formula, space group, system, method, remark, ΔEf [eV per atom]
CuSiS2Se, "C2/m, no. 12", -, r2SCAN+rVV10, -, -0.49
Ag2B2S3Se, "P1, no. 1", "P1-type order, 40% pairs of dissimilar atoms", PET-OMat-S+D3(BJ) (machine-learned potential), -, -0.27
Bi2Zn2Ca, "P-3m1, no. 164", -, hybrid DFT (HSE06), doubtful: it includes the strain energy of another functional's geometry, -0.37
ZrTiSe6, P-1, -, r2SCAN+D3(BJ), -, -1.10
rhombohedral perovskite CuLaO3, -, -, DFT (PBEsol), -, -2.10
Zn2AgCu3Si2Se8, "C2, no. 5", -, PET-OMAD-S (machine-learned potential), -, -0.36
Ga3SbN2As2, "Pm, no. 6", -, MACE-MPA-0 (machine-learned potential), -, -0.07
Cr3Ge, "Fm-3m, no. 225", -, PET-OMat-S (machine-learned potential), -, 0.03
ordered In0.8Ga0.2Sb, "I-4, no. 82", -, DFT (PBEsol), -, -0.08
Ru5MoTaW, "Cm, no. 8", -, hybrid DFT (HSE06), -, -0.13
Au4InGaAl2S8, Amm2, -, PET-OMat-S+D3(BJ) (machine-learned potential), -, -0.49
CuBaSb, "P63/mmc, no. 194", -, PET-MAD-S 1.6 (machine-learned potential), -, -0.86
Sr2Ti2P2OF2, I4/mmm, -, DFT (r2SCAN), -, -2.66
MoTaSnS6, "P3m1, no. 156", -, rev-vdW-DF2, -, -0.75
IrCo3, "Immm, no. 71", -, DFT (r2SCAN), -, -0.01
YAg2AsO4, "P2/m, no. 10", -, DFT (PBEsol), -, -1.34